compound & space group & system & functional & remark & result \\
\hline
Sc5ZrP6 & C2/m & - & PET-OMat-S (machine-learned potential) & - & B0 99 GPa \\
Cu2Al2S3Se & C2 & Zn substituting for Al, 1 in 8 & HSE06 & - & substitution energy 1.97 eV \\
ordered Zr0.5Ti0.5SeTe & - & substitutional bromine impurity at the tellurium site (BrTe) (site 4 of 4) in a sheet, on 1 of 12 sublattice sites & HISS & - & vacuum work function 4.89 eV \\
β-UNiO4 & - & neutral oxygen vacancy defect (VO) (next to 1 Ni and 2 U), 24-site supercell, all Δμ = 0 relative to the elemental phases & HSE06 & doubtful: it includes the strain energy of another functional's geometry & E_form 4.61 eV \\
Na6FeS4 & P63mc, hexagonal & substitutional bismuth impurity at the iron site (BiFe), on 1 of 4 sublattice sites & r²SCAN & doubtful: the run may have ended in a false, metastable or unconverged electronic or spin state & near-Fermi-level density of states (DOS, window half-width ≈ 0.4 eV) 0.206 states/eV per atom; near-EF spin polarization -92.88 % \\
(110) Ti2GeO6 surface & C2/c, monoclinic & thickness t = 7.7 Å & PBEsol & - & ionisation energy 8.00 eV \\
MgCdSSe & Pmc21 & As substituting for Se, 1 in 8 & r²SCAN & - & net spin magnetic moment per cell 1 Bohr magnetons; largest single-site spin moment (m_max) 0.440 Bohr magnetons \\
Rh8Pt3 & C2/m & neutral Rh vacancy (site 1 of 4), 33-atom cell, Rh-rich & MS1 & doubtful: it includes the strain energy of another functional's geometry & E_form 1.54 eV \\